DFT results

Crystal; Space group; System; Theory; Remark; Calculated electronic band gap [eV]
orthorhombic Cu₂GeTe₃ (copper germanium telluride); Imm2, #44; (010) slab, slab thickness = 18.8 Å; HSE12s; -; 0.00
monoclinic Au5 Cu4 Ga2; C2/m, #12; (100) slab, slab thickness = 4.3 Å; PBEsol; -; 0.00
monoclinic Au1 Cu1 Ni8; C2/m, #12; -; HSE06; doubtful: the cell isn't fully relaxed; 0.00
monoclinic Hg1 S3 Zn2; P2₁, #4; (110) slab, slab thickness = 7.6 Å; HSE06; -; 2.82